{"compound": "OH/H-terminated AlN(10-10), with one OH per surface Al and one H per surface N", "system": "reaction O-H* + HfCl4 → O-HfCl3* + HCl (first ligand exchange), 0.93 nm² cell", "method": "r2SCAN+rVV10", "remark": "not checked against measurements; other bonds change too", "reaction energy from separated reactants to separated products [eV]": -1.10}
{"compound": "cyclo[C(CH2CH3)(O)CHCHCHCH](ads) → CH3CH2C(O)CHCHCHCH(ads) on Rh(111)", "method": "r2SCAN+rVV10//rev-vdW-DF2", "remark": "not checked against measurements; the slab's lower magnetic state isn't used", "reaction energy with each species adsorbed separately [eV]": -0.58}